DFT results

compound & case & method & remark & result \\
\hline
amorphous phase of In-Ga-Zn-O with 3:2:1 cation stoichiometry & O atom (bonded to 1 In, 1 Ga and 1 Zn; 2.43 Å from the defect) at an O vacancy holding one H (charge +1; as H on metal; the missing O was bonded to 2 In and 1 Zn; nearest metals In at 1.9 Å, Zn at 2.3 Å, In at 2.6 Å, Ga at 2.9 Å and Ga at 3.3 Å) & LAK on r²SCAN geometries & such values missed their lab check; a learned potential made the glass; includes a lasting rearrangement of the glass & ¹⁷O NMR quadrupolar coupling parameter C_Q 5.32 MHz \\
an adlayer of C6H6 on Ru(10-15) & 1.69 nm² cell & rev-vdW-DF2 & not checked against measurements; a forced packing, past saturation & ΔE_ads per adsorbate (mean, 3.0 nm^-2, negative = exothermic) -1.67 eV \\
α-Al2O3(0001) (hydroxylated, bridging OH: 15.3 nm⁻²) & band of the Mo-O stretch of O bonded to Al and Mo (mixed with the bend of OH bonded to Mo; one mode per cell) at the reacting site after the step O-MoF5* + H2O → O-MoF4(OH)* + HF (earlier: MoF6 binds at O-H and loses F as HF), lateral cell size 1.4 nm² & PBEsol & not checked against measurements; the product may have lower forms; rough, from few k-points & integrated IR absorption intensity per cell, summed over both in-plane polarisations 39 km/mol \\
hydroxylated monoclinic ZrO2(-111) surface with a bridging OH density of 4.5 nm⁻² & reaction O-H* + O-Zr(NEtMe)3* → (O)2Zr(NEtMe)2* + HNEtMe (later ligand exchange; following O-H* + Zr(NEtMe)4 → O-Zr(NEtMe)3* + HNEtMe; the grafted Zr is bonded to two O of the surface), 1.33 nm² slab cell & transition-state theory on HSE06-D3(BJ)//r²SCAN+rVV10 & r2SCAN+rVV10 missed its lab check on barriers; the products lie above the transition state & log₁₀ of the first-order rate constant for barrier crossing at 100 °C, in s⁻¹ -1.8; log₁₀ of the first-order rate constant for barrier crossing at 200 °C, in s⁻¹ 1.4; log₁₀ of the first-order rate constant for barrier crossing at 300 °C, in s⁻¹ 3.5; log₁₀ of the first-order rate constant for barrier crossing at 400 °C, in s⁻¹ 5.0 \\
SiH2I(ads) on (Ni,Si)-terminated NiSi(111) (Si precoverage = 2.6 atoms/nm²) & simulation cell of 1.16 nm² in the surface plane & optB88-vdW//rev-vdW-DF2 & the same calculation in rev-vdW-DF2 missed its lab check on clean surfaces & ΔEf (vs. SiH4(g), HI(g), H2(g)) -1.55 eV; weakening of adsorption relative to the clean surface (positive if weaker) 0.33 eV \\
bare TiN(100) & reaction tBuCOOH → O2CtBu* + H* (by O-H scission, with the H going to the surface's N; tBuCOOH = pivalic acid), 1.16 nm² cell, gas at 10 Pa & transition-state theory on r²SCAN+rVV10 & this method missed its lab check on sticking probabilities; no saddle was found & log10(forward TOF / s⁻¹) at 250 °C, without the back reaction 4.4 \\
an O vacancy in amorphous Ga-Zn oxide (Ga:Zn = 5:1) & 174-atom sample no. 7 & DD-PBE0 + transition-state theory with r²SCAN prefactors & a learned potential made the glass; not checked against measurements; the highest saddle's energy is only estimated & log D (base 10, D in cm²/s) for the +2 charge state at 100 °C -19.7; log D (base 10, D in cm²/s) for the +2 charge state at 200 °C -16.0; log D (base 10, D in cm²/s) for the +2 charge state at 300 °C -13.6; log D (base 10, D in cm²/s) for the +2 charge state at 400 °C -12.0 \\
AlFI3* → AlI3* + F* on the Al-terminated Al3Ta(110) surface & - & r²SCAN+rVV10//rev-vdW-DF2 & this method puts whole depositions too far uphill; an adsorbate has partly split & reaction energy with each species adsorbed separately -0.46 eV \\
bare (111) face of platinum & reaction Mo(MeCp)(CO)2(NO) → C8H6MoNO3* + H* (by C-H scission; Mo(MeCp)(CO)2(NO) = dicarbonyl(methylcyclopentadienyl)(nitrosyl)molybdenum), lateral cell area: 1.07 nm² & r²SCAN+rVV10 & its electronic state is in doubt & dTS(C–H) of the bond cleaved in the reaction 1.51 Å; lower bound on the imaginary frequency of the transition state 828 1/cm \\
the aqueous cleavage of the Si-N bond of Si(NH2)3-NH2 (a cluster model of silicon nitride) by water (helped by ethylenediamine) & 3 further explicit waters, etchant at 1 mol/L, associative path & PBE0-D3(BJ)/SMD//B3LYP-D4 & this method missed its lab check; the change with temperature is unreliable; ωB97M-V's Si-N barriers are far below those from measured etch rates & log₁₀(k_TST/s⁻¹) per bond (80 °C, [etchant] = 1 M) 3.5 \\
amorphous phase of In-Ga-Zn-O with 1:4:1 cation stoichiometry & Ga atom (bonded to 4 O at 1.80 to 1.90 Å), defect-free, melt-quenched sample 1 & LAK on r²SCAN geometries & such values missed their lab check; a learned potential made the glass & ⁷¹Ga quadrupolar coupling constant C_Q 22.6 MHz \\
H-terminated Si(110) (one H per surface Si atom) & etch step (*Si)(*SiH)2Si(OH) + H2O(g) → (*SiH)2Si(OH)2 + *SiH (H2O breaking the Si-Si back bond), periodic slab with a lateral area of 1.25 nm² & r²SCAN+rVV10 & - & length of the newly formed Si–O bond in the product 1.65 Å; length of the newly formed Si–H bond in the product 1.49 Å \\